Compound; Space group; System; Functional; κ_C/(κ_P + κ_C) at room temperature (phonon BTE, ML potential) [%]; τ_4ph⁻¹/τ_tot⁻¹ for heat-carrying phonons at room temperature (machine-learned potential, Boltzmann equation) [%]; MFP below which phonons contribute 50% of κ_lat at room temperature (ML potential, BTE) [nm]; Lattice contribution to the a-axis thermal conductivity at room temperature (MLFF + BTE) [W m-1 K-1]; Lattice thermal conductivity along the b axis at room temperature from the Boltzmann transport equation with a machine-learning potential [W m-1 K-1]; Phonon thermal conductivity along the c axis at room temperature from the BTE with an ML potential [W m-1 K-1]
barium telluride (BaTe); Fm-3m; temperature: 300, grain: 50; Boltzmann equation in PET-MAD, on a structure that the potential relaxed and DFT didn't; 0.59; 21.7; 32.6; 7.84; 7.84; 7.84